Computed values

Cu2HgSnTe2Se2 (C2)
functional: HSE06
computed least direct gap: 0.37 eV
computed band gap with spin-orbit coupling: 0.24 eV
computed least direct gap with spin-orbit coupling: 0.24 eV